Calculated properties

| crystal | symmetry | method | average volume per atom [Å3/atom] |
|---|---|---|---|
| SnPt$_{3}$S$_{4}$Se$_{2}$Te$_{2}$ | Cm | r2SCAN+D3(BJ) | 22 |
| Pb4CdTe5 | I4/mmm | GFN1-xTB (tight binding) | 30 |